DFT results

tetragonal Ti₂CrRu (space group No. 123) | r²SCAN | absorption of a small sphere in water (400 to 700 nm): 8.3 μm²/μm³ | absorption of a small sphere in water (700 to 1350 nm): 4.2 μm²/μm³